Simulation summary

r²SCAN gives Li2La2Ti3O10 in I4/mmm a total magnetic moment per atom of 0.0 μB/atom.

r²SCAN predicts that U2Si in I4/mcm has a total magnetic moment per atom of 0.0 μB/atom.

r²SCAN gives tetragonal GaLaPtSi2 in I4mm, #107 a total magnetic moment per atom of 0.0 μB/atom.

HSEsol gives orthorhombic Cs3P5Si3 in Pmm2, #25 a total magnetic moment per atom of 0.0 μB/atom.

r²SCAN gives Ta4CoRu2Os in I4/mmm a total magnetic moment per atom of 0.4 μB/atom.

r²SCAN gives monoclinic FeLi2O4V in Cm, #8 a total magnetic moment per atom of 0.0 μB/atom.

r²SCAN predicts that tetragonal SbTh2 in I4/mcm, #140 has a total magnetic moment per atom of 0.0 μB/atom.

r2SCAN+rVV10 predicts that hexagonal CsMo3Te3 in P63/m, #176 has a total magnetic moment per atom of 0.0 μB/atom.

r²SCAN predicts that hexagonal MgO4RbV in P63, #173 has a total magnetic moment per atom of 0.0 μB/atom.

r²SCAN predicts that Y2MnCo2Ni in C2/m has a total magnetic moment per atom of 0.8 μB/atom.

r2SCAN+rVV10 predicts that K10Nb10V6O45 in P-3m1 has a total magnetic moment per atom of 0.0 μB/atom.

r²SCAN gives Rb2LiScF6 in Fm-3m a total magnetic moment per atom of 0.0 μB/atom.

r2SCANh predicts that trigonal lead perrhenate (PbRe2O8) in P-3m1, #164 has a total magnetic moment per atom of 0.0 μB/atom.

PBE gives cubic AlBaF6Na in F-43m, #216 a total magnetic moment per atom of 0.0 μB/atom.

r²SCAN gives tetragonal Al2MoO6 in P42/mnm, #136 a total magnetic moment per atom of 0.0 μB/atom.

r²SCAN predicts that orthorhombic Tl5Y3 in Cmcm, #63 has a total magnetic moment per atom of 0.0 μB/atom.

r²SCAN gives trigonal copper disulfide (CuS2) in P-3, #147 a total magnetic moment per atom of 0.0 μB/atom.

HSE06 gives monoclinic F6Hf2NNa in C2/m, #12 a total magnetic moment per atom of 0.0 μB/atom.

r²SCAN predicts that KTaS3 in P63mc has a total magnetic moment per atom of 0.0 μB/atom.

PBE gives rhombohedral F15PrZr3 in R3m, #160 (remark: 4f moments left out) a total magnetic moment per atom of 0.0 μB/atom.

r²SCAN predicts that tetragonal Ga9Gd2Os5 in I4/mmm, #139 has a total magnetic moment per atom of 0.0 μB/atom.

r2SCAN+rVV10 gives tetragonal I6K2Ni in P4/mnc, #128 a total magnetic moment per atom of 0.0 μB/atom.

r²SCAN predicts that tetragonal Ga8RuU2 in P4/mmm, #123 has a total magnetic moment per atom of 0.0 μB/atom.

r2SCAN+D4 gives trigonal Cl4O3SSe in P3, #143 a total magnetic moment per atom of 0.0 μB/atom.